Computed values

We ran ωB97X-D3(BJ) on gaseous BMe2Br⁺ (doublet, cation of: bromodimethylborane) and found that its Hirshfeld charge on the B atom is 0.25 e, its least positive Hirshfeld charge on one methyl ligand is 0.11 e, its most positive Hirshfeld charge on one methyl ligand is 0.22 e, its Hirshfeld charge on the Br atom is 0.41 e, its Hirshfeld spin population on the B atom is 0.08 and its lowest Hirshfeld spin population on one methyl ligand is 0.02.
When an O atom (bonded to 3 In at 2.05 to 2.09 Å) in amorphous In-Ga-O with In:Ga = 1:1 (no defects, quench #4) is calculated with HSE06 on r2SCAN geometries (remark: such values missed their lab check; a learned potential made the glass), the quadrupole coupling C_Q of ¹⁷O is 4.55 MHz.
When HfI4 adsorbed on a full inhibitor layer of acetic acid (bound by AcOH → C2H3O2* + ½ H2; 6.7 per nm²) on bare Cu(111) slab (surface cell area 1.48 nm², p = 10 Pa) is calculated with transition-state theory on optB88-vdW//r2SCAN+rVV10 (remark: not checked against measurements; with estimated vibrations), the log10 of the equilibrium fractional coverage by the intact molecule, ignoring reactions (250 °C) is -9.4.
We ran RPBE on r2SCAN geometries on Si on Ti's site in amorphous Ti42Si8N50 (mean over sites) (remark: not checked against measurements; a learned potential made the glass) and found that its substitution energy (against bulk Si and bulk Ti) is 1.87 eV.
When SiHCl3 adsorbed on bare Si0.5Ge0.5(100), with buckled dimers (p(2×2)) (1.22 nm² cell) is calculated with rev-vdW-DF2//r2SCAN+rVV10 (remark: not checked against measurements; one random arrangement of the alloy), the molecular adsorption energy (negative if bound) is -0.40 eV.
When Al2Ba (Fd-3m) (geometry optimized at the r²SCAN level) is calculated with PBEsol + Boltzmann transport with a constant relaxation time (remark: the same calculation in r2SCAN missed its lab check on Hall coefficients for a constant mean free path; the mean Hall coefficient's sign depends on the scattering that is assumed), the ordinary weak-field Hall coefficient at 295 K (negative if electron-like) is -0.456 ×10⁻¹⁰ m³/C.
When an In atom (bonded to 6 O; to 5 O without the defect; 3.35 Å from the defect) at an O vacancy (charge +2; the missing O was bonded to 3 In; nearest metals In at 1.7 Å, In at 2.3 Å, In at 2.4 Å, In at 3.1 Å and In at 3.3 Å) in a-InGaZnO (In:Ga:Zn = 10:1:1) is calculated with HSE06 on r2SCAN geometries (remark: such values missed their lab check, which had only other elements; a learned potential made the glass; includes a lasting rearrangement of the glass; the sign means little, as η is near 1), the quadrupole coupling C_Q of ¹¹⁵In is -281 MHz.
We ran r2SCAN-D4//ωB97X-D3(BJ) on the gas-phase dissociative ionization e⁻ + GaH2(SMe) → GaH2⁺ + SMe + 2 e⁻ (remark: not checked against measurements) and found that its thermochemical threshold energy at 0 K is 10.63 eV.
We ran transition-state theory on optB88-vdW//r2SCAN+rVV10 on the reaction MoO2Cl2 → MoO2Cl* + Cl* at a full inhibitor layer of trimethoxy(propyl)silane (bound by Si(nPr)(OMe)3 + H* → SiC5H13O2* + CH4O; 2.5 per nm²), less one molecule per cell, on OH-terminated amorphous HfO2 (6.7 OH nm⁻²) (surface cell area 1.19 nm², p = 10 Pa) (remark: not checked against measurements; from a constrained structure, not a true saddle; one patch of a glass that a learned potential made; the product can fall back, so it assumes a further step that takes 1 s; with estimated vibrations) and found that its log10 of the net rate per site in s⁻¹, ignoring competing reactions (250 °C) is -2.7, its log10 of the net rate per site in s⁻¹, ignoring competing reactions (400 °C) is -3.5 and its log10 of the net rate per site in s⁻¹, ignoring competing reactions (550 °C) is -5.3.
When the etch step (*N)2(*NH)Si(OH) + HF(g) → (*N)(*NH)SiF(OH) + *NH (HF breaking the Si-N back bond (to *N), with a neighbouring group of the surface as the proton's relay) on (0001) face of beta-Si3N4 carrying 6.0 OH and 6.0 NH groups per square nanometer (in-plane cell area of 1.50 nm²) is calculated with transition-state theory on r2SCAN+rVV10 (remark: this method missed its lab check on barriers; the surface is metastable, as it has a lower form), the log10 of the rate of crossing the barrier in s⁻¹ (from the gas at 1 Torr, per free site, 25 °C) is -12.3, the log10 of the rate of crossing the barrier in s⁻¹ (from the gas at 1 Torr, per free site, 250 °C) is -6.0, the log10 of the rate of crossing the barrier in s⁻¹ (from the gas at 1 Torr, per free site, 600 °C) is -2.6, the log10 of the rate constant of crossing the barrier in s⁻¹ (from the adsorbed state, 25 °C) is -11.6, the log10 of the rate constant of crossing the barrier in s⁻¹ (from the adsorbed state, 250 °C) is -1.3 and the log10 of the rate constant of crossing the barrier in s⁻¹ (from the adsorbed state, 600 °C) is 4.2.
When O at an interstitial site in amorphous In-Ga-Zn oxide (In:Ga:Zn = 1:1:2 at. ratio) (where the defect of charge 0 is a peroxide species, first O coordinated to Ga at 1.89 and 1.97 Å, second to Zn at 2.10 Å and In at 2.14 Å) is calculated with r2SCAN (remark: a learned potential made the glass; not checked against measurements, and a related check on crystals missed; a single hole may be bound too weakly; one site in one model; includes a lasting rearrangement of the glass), the transition level below conduction band (-1/-2) is 1.11 eV and the transition level above valence band (-1/-2) is 0.29 eV.
We ran ωB97X-D3(BJ) on the reactant complex of the gas-phase oxidative addition Rh(C2H4)(acac) + SiH2Cl2 → RhH(SiHCl2)(C2H4)(acac) (singlet; acac: acetylacetonate) and found that its Si-H distance (bond that the reaction breaks) is 1.47 Å, its Si-H Mayer bond order (bond that the reaction breaks) is 0.95, its Rh-Si distance (bond that the reaction forms) is 3.33 Å, its Rh-Si Mayer bond order (bond that the reaction forms) is 0.00, its Rh-H distance (bond that the reaction forms) is 3.83 Å and its Rh-H Mayer bond order (bond that the reaction forms) is 0.00.
We ran PBE0-D3(BJ)/SMD//B3LYP-D4 with no outer waters and a literature proton hydration energy on the deprotonation of aqueous [Ti(H3SiO4)(OH)3(H2O)2] to give [TiO(H3SiO4)(OH)2]⁻, 2 H2O and H⁺ (ligand, in any protonation state: silicate) (remark: the same calculation in ωB97M-V/SMD missed its lab check; the method's mean absolute error on like measurements is 4.1 log units) and found that its pKa at 25 °C is 4.0.
When bond scission in CH2CHCCH* yielding CHCHCCH* + H* on hexagonal MoSi2(10-11) terminated by Si atoms is calculated with RPBE//rev-vdW-DF2 (remark: not checked against measurements), the reaction energy (each species adsorbed separately) is 0.26 eV.
When gaseous RuOBr (name: bromooxoruthenium) is calculated with r2SCAN-D4//ωB97X-D3(BJ) (remark: not checked against measurements; a ground state's spin is unsure; an electronic state is unsure; lacks the spin-orbit correction), the vertical ionization energy is 9.26 eV.
We ran r2SCAN on an O atom (bonded to 1 In and 2 Ga at 1.82 to 2.09 Å) (the lower in coupling of 2 such) in amorphous InGaZnO4 of low density (4.75 g/cm³) (defect-free, quenched sample 3) (remark: such values missed their lab check; a learned potential made the glass) and found that its quadrupole coupling C_Q of ¹⁷O is 3.82 MHz and its field-gradient asymmetry η is 0.44.